Simulation summary

With RPBE ΔSCF on r2SCAN+rVV10 geometries, we obtain for a surface Rh atom (bonded to 9 Rh, and to Mo of the adsorbate; 0.1 Å below the adsorbate-free surface's top heavy atom) beside the adsorbed product of the step MoCl5 → MoCl4* + Cl* on bare (111)-oriented rhodium surface (coverage 1.01 per nm²) (remark: its lab check passed, but had no case like this; the product may have lower forms) a Rh 3d5/2 core-level binding energy (CLBE, Fermi-level reference, aligned to one measured peak) of 307.31 eV and a ΔBE(Rh 3d5/2) vs. the substrate peak of 0.09 eV.